Q: What does GAM give for orthorhombic Ir$_{2}$Mo (Pnma, no. 62)?
A: The DOS within ~0.4 eV of E$_{F}$ is 0.573 states/eV per atom.

Task: estimate the DFT-HSE06 result for orthorhombic Sn$_{4}$Co (010) (Ccce, no. 68) (11.5 Å thin film).
Answer: calculated VBM–CBM gap 0.00 eV

Q: What does DFT (LDA) give for a (101) film of BaRu2As2 (about 8 Å thick (on the ordered crystal's own axes))?
A: The work function is 4.46 eV.

Q: What does PET-MAD-S 1.6 (machine-learned potential) give for tetragonal GaRhSr (P4/nmm, no. 129)?
A: The arithmetic mean of the Voigt and Reuss shear moduli is 29.46 GPa, the Young's modulus E in the Hill approximation is 69.81 GPa, the c$_{11}$ is 115.5 GPa, the c$_{12}$ is 30.53 GPa, the c$_{13}$ is 19.41 GPa and the c$_{33}$ is 31.48 GPa.

Q: What does SevenNet-l3i5 (machine-learned potential) give for a Br substitutional on Se (site 1 of 6) in monoclinic WTaSSe$_{3}$ (Cm, no. 8) (substituted fraction x = 1/12) (remark: doubtful: it includes the strain energy of another functional's geometry)?
A: The substitution energy is 0.06 eV.

Task: estimate the PET-MAD-S 1.6 (machine-learned potential) result for rhombohedral Al$_{2}$In$_{3}$N$_{4}$As (R3m, no. 160).
Answer: arithmetic mean of the Voigt and Reuss shear moduli 47.27 GPa, Young's modulus E in the Hill approximation 126.0 GPa, c$_{11}$ 190.5 GPa, c$_{12}$ 89.82 GPa, c$_{13}$ 80.55 GPa and c$_{33}$ 254.1 GPa

Task: estimate the PET-OMat-S (machine-learned potential) result for a neutral Ti-site vacancy (site 1 of 2) in hexagonal Ti$_{4}$GeC$_{2}$P (P$\bar{6}$m2, no. 187) (32-atom supercell, elemental reference states).
Answer: defect formation energy 5.16 eV

Q: What does DFT-PBEsol give for a neutral Na vacancy (site 2 of 3) in Na5NpO6 (C2/m) (36-atom cell)?
A: The calculated maximum gap around the Fermi energy is 1.282 eV and the calculated energy gap between occupied and unoccupied states is 0.000 eV.

Task: estimate the DFT-r2SCAN result for CaNbO4 (P-1).
Answer: heat of formation -2.92 eV/atom

Task: estimate the DFT-r2SCAN result for monoclinic Cu$_{7}$Pd$_{3}$ (C2/m, no. 12).
Answer: DOS within ~0.2 eV of E$_{F}$ 0.298 states/eV per atom

Q: What does DFT-r2SCAN give for rhombohedral IrKS$_{2}$ (R$\bar{3}$m, no. 166)?
A: The electron effective mass m* is 0.42 m0.

Q: What does DFT-HSE06 give for monoclinic lanthanum disilicate (La$_{2}$Si$_{2}$O$_{7}$) (C2/m, no. 12)?
A: The calculated maximum gap around the Fermi energy is 6.272 eV and the calculated energy gap between occupied and unoccupied states is 6.272 eV.

Q: What does PET-OMat-S (machine-learned potential) give for hexagonal Nb$_{2}$YB$_{6}$ (P6/mmm, no. 191)?
A: The B$_{0}$ is 228 GPa.

Q: What does DFT-HSE06 give for a Pb substitutional on Ga (site 5 of 5) in monoclinic Ga$_{5}$InAs$_{3}$Sb$_{3}$ (Pm, no. 6) (substituted fraction x = 1/10)?
A: The calculated energy gap between occupied and unoccupied states is 0.000 eV.

Q: What does DFT-r2SCAN give for the (11-20) surface of BiGaTeO6 (P312) (10.4 Å film)?
A: The electron affinity is 4.74 eV.

Q: What does DFT-PBEsol give for a neutral Sb-on-Ga antisite in Ga2AlPSb2 (I-4m2) (30-atom cell, from the pure elements)?
A: The defect formation energy is 1.39 eV.

Q: What does DFT-r2SCAN give for a Hf substitutional on Sc in cubic Pt$_{2}$ScY (Fm$\bar{3}$m, no. 225) (substituted fraction x = 1/8)?
A: The unit cell dimension a is 6.787 Å, the average distance from the dopant site to its 8 nearest neighbors is 2.844 Å and the ΔV/V (per-atom volumes) is 0.349 %.

Task: estimate the WC result for a B substitutional on Ge (4-fold site) in tetragonal NiPt$_{3}$Ti$_{4}$Ge$_{4}$ (P$\bar{4}$m2, no. 115) (25% B doping).
Answer: calculated maximum gap around the Fermi energy 0.613 eV and calculated energy gap between occupied and unoccupied states 0.000 eV

Q: What does optB86b-vdW give for cubic AlCoFe$_{2}$ (F$\bar{4}$3m, no. 216)?
A: The net spin moment is 1.19 μB per atom.

Task: estimate the LAK result for cubic GaRhLi$_{2}$ (F$\bar{4}$3m, no. 216).
Answer: DOS within ~0.4 eV of E$_{F}$ 0.303 states/eV per atom

Q: What does DFT-r2SCAN give for the (0001) surface of WNi3 (P63/mmc) (6.3 Å film)?
A: The work function is 5.14 eV.

Task: estimate the DFT-r2SCAN result for neutral Y on the Fe site in monoclinic Fe$_{2}$Y$_{2}$CSi$_{2}$ (C2/m, no. 12) (28-atom host supercell).
Answer: max. displacement of host atoms 0.394 Å

Q: What does DFT-PBEsol give for RbBr2Cl (Cm)?
A: The heat of formation is -1.12 eV/atom.

Task: estimate the DFT-HSE06 result for a Se substitutional on Te (site 1 of 2) in orthorhombic ordered Mg$_{0.5}$Cd$_{0.5}$Te (Pmc2$_{1}$, no. 26) (3.12% Se doping).
Answer: unit cell dimension a 4.600 Å, b 7.945 Å, c-axis lattice parameter 7.511 Å, average distance from the dopant site to its 4 nearest neighbors 2.659 Å and ΔV/V (per-atom volumes) -0.715 %

Q: What does DFT-r2SCAN give for a neutral Zr-site vacancy (12-fold site) in cubic Zr$_{4}$O (Pm$\bar{3}$m, no. 221) (oxygen-rich, 40 atoms/cell)?
A: The defect formation energy is 1.26 eV.

Q: What does DFT-r2SCAN give for the (11-20) surface of LiBaP (P63/mmc) (9.0 Å film)?
A: The electron affinity is 1.79 eV.

Task: estimate the MS2 result for Li substituting for Mg (site 2 of 3) in Mg3Cd3SSe5 (Cm) (1 in 9) (remark: doubtful: it includes the strain energy of another functional's geometry).
Answer: substitution energy 1.72 eV

Task: estimate the DFT-PBEsol result for orthorhombic ordered Ta$_{0.5}$Nb$_{0.5}$W$_{3}$ (010) (Imm2, no. 44) (6.7 Å thin film).
Answer: specific surface energy 3.50 J/m2

Task: estimate the DFT (LDA) result for an isolated sheet of monoclinic Al$_{2}$Te$_{5}$ (C2/m, no. 12) (2-layer).
Answer: E$_{vac}$ − E$_{VBM}$ 5.02 eV

Q: What does DFT-r2SCAN give for the (001) surface of Ba3CaMg (Cmcm) (9.3 Å film)?
A: The mean NN distance is 3.814 Å, the slab thickness between the outermost nuclei is 6.952 Å and the shortest interatomic distance is 3.569 Å.

Q: What does DFT-r2SCAN give for B substituting for C (site 1 of 8) in Zr3NbSi4C8 (Pm) (1 in 16)?
A: The substitution energy is 0.89 eV.

Task: estimate the HISS result for triclinic Rh$_{2}$BaF$_{12}$ (P$\bar{1}$, no. 2).
Answer: largest on-site spin moment 1.219 μB